Calculated properties

r²SCAN gives an ordered alloy with niobium at a site fraction x = 1/16 on the ruthenium sublattice of ruthenium in #194 (neutral Ru15Nb cell of symmetry P-6m2, in tension along [0001], other stresses relaxed) a transverse strain (perpendicular to the load and to [2-1-10], at 11.1% tensile strain) of -2.0 %, a transverse strain (perpendicular to the load and to [2-1-10], at 12.5% tensile strain) of -2.3 % and a transverse strain (perpendicular to the load and to [2-1-10], at 15% tensile strain) of -2.8 %.